Computed values

1. OH-terminated m-HfO₂(-111) (terminal OH: 2.3 nm⁻², bridging OH: 2.3 nm⁻²), N atom (bonded to 3 C; one of 2 alike) of intact adsorbed 1,3-dimethylimidazol-2-ylidene, coverage 0.76 per nm²: r2SCAN+rVV10 smallest bonded N–C distance 1.37 angstrom, longest N-C bond distance 1.46 angstrom, height above the topmost non-hydrogen atom of the adsorbate-free surface 1.6 angstrom
2. NH₂/NH-terminated β-Si₃N₄(0001) with 6.0 NH₂ nm⁻² and 6.0 NH nm⁻², N atom (in C4H11NSi; bonded to 2 C and Si) of the adsorbed product of the step N-SiH2(NEt2)* + H → N-SiH2(NEtCHMe)* + H2 (earlier: SiH2(NEt2)2 binds at N-H and loses NEt2 as HNEt2), coverage 0.67 per nm²: r2SCAN+rVV10 (remark: the product may have lower forms) smallest bonded N–C distance 1.40 angstrom, longest N-C bond distance 1.46 angstrom, r(N-Si) 1.75 angstrom, height above the topmost non-hydrogen atom of the adsorbate-free surface 2.3 angstrom
3. InGaZnO₄ (amorphous, 6.9 surface OH per nm²), N atom (bonded to 2 C and Si, and to Ga of the surface) of intact adsorbed SiH(NMe2)3, coverage 0.86 per nm²: r2SCAN+rVV10 (remark: one small patch, and a learned potential made the glass; the surface is metastable, as it has a lower form; at best metastable, as a reacted form is lower) smallest bonded N–C distance 1.47 angstrom, longest N-C bond distance 1.48 angstrom, r(N-Si) 1.89 angstrom, N(adsorbate)-Ga(surface) bond distance 2.04 angstrom, height above the topmost non-hydrogen atom of the adsorbate-free surface 1.0 angstrom
4. bare α-Al2O3(0001), N atom (in C2H6N; bonded to 2 C, and to Al of the surface) of reacted SiMe2(NMe2)2 (split into C4H12NSi (on Al and O) and C2H6N (on Al)), coverage 0.73 per nm²: r2SCAN+rVV10 (remark: other products may be lower) smallest bonded N–C distance 1.44 angstrom, longest N-C bond distance 1.45 angstrom, N(adsorbate)-Al(surface) bond distance 1.82 angstrom, height above the topmost non-hydrogen atom of the adsorbate-free surface 2.4 angstrom
5. adsorbate-free Co (0001) facet, N atom (in C6H18N3Si; bonded to 2 C and Si) of reacted SiH(NMe2)3 (split into C6H18N3Si (on Co) and H (on Co)), coverage 1.19 per nm²: r2SCAN+rVV10 (remark: other products may be lower) smallest bonded N–C distance 1.44 angstrom, longest N-C bond distance 1.45 angstrom, r(N-Si) 1.74 angstrom, height above the topmost non-hydrogen atom of the adsorbate-free surface 3.5 angstrom
6. Ru(0001), with a quarter layer of O in hcp hollows (2×2), N atom (bonded to 2 C and Si; one of 2 alike) of intact adsorbed SiMe2(NMe2)2, coverage 0.99 per nm²: r2SCAN+rVV10 smallest bonded N–C distance 1.41 angstrom, longest N-C bond distance 1.45 angstrom, r(N-Si) 1.75 angstrom, height above the topmost non-hydrogen atom of the adsorbate-free surface 2.6 angstrom
7. α-cristobalite SiO₂(101) surface with 4.9 single silanol groups per nm², N atom (in C7H19HfN2O; bonded to 2 C and Hf; one of 2 alike) of the adsorbed product of the step O-Hf(NEtMe)3* + MeOH → O-Hf(NEtMe)2(OMe)* + HNEtMe (earlier: Hf(NEtMe)4 binds at O-H and loses NEtMe as HNEtMe), coverage 0.61 per nm²: r2SCAN+rVV10 (remark: the product may have lower forms) smallest bonded N–C distance 1.45 angstrom, longest N-C bond distance 1.46 angstrom, r(N-Hf) 2.02 angstrom, height above the topmost non-hydrogen atom of the adsorbate-free surface 2.6 angstrom
8. adsorbate-free Cu (111) facet, N atom (bonded to 3 C; one of 2 alike) of intact adsorbed 1,3-dimethylimidazol-2-ylidene, coverage 1.14 per nm²: r2SCAN+rVV10 smallest bonded N–C distance 1.37 angstrom, longest N-C bond distance 1.45 angstrom, height above the topmost non-hydrogen atom of the adsorbate-free surface 3.2 angstrom
9. adsorbate-free Mo (110) facet, N atom (bonded to 2 C, and to 2 Mo of the surface) of intact adsorbed imidazole, coverage 0.89 per nm²: r2SCAN+rVV10 smallest bonded N–C distance 1.42 angstrom, longest N-C bond distance 1.45 angstrom, shortest N–Mo bond length to the surface 2.16 angstrom, longest N–Mo(surf) bond length 2.25 angstrom, height above the topmost non-hydrogen atom of the adsorbate-free surface 1.7 angstrom
10. bare Si(100) in the p(2×2) buckled-dimer reconstruction, N atom (bonded to 2 C and Zr; one of 2 alike) of intact adsorbed Zr(NMe2)4, coverage 0.85 per nm²: r2SCAN+rVV10 smallest bonded N–C distance 1.45 angstrom, longest N-C bond distance 1.46 angstrom, r(N-Zr) 2.07 angstrom, height above the topmost non-hydrogen atom of the adsorbate-free surface 3.4 angstrom
11. bare W(110), N atom (bonded to 2 C, and to W of the surface) of intact adsorbed pyridine, coverage 0.88 per nm²: r2SCAN+rVV10 smallest bonded N–C distance 1.38 angstrom, longest N-C bond distance 1.41 angstrom, N(adsorbate)-W(surface) bond distance 2.08 angstrom, height above the topmost non-hydrogen atom of the adsorbate-free surface 2.1 angstrom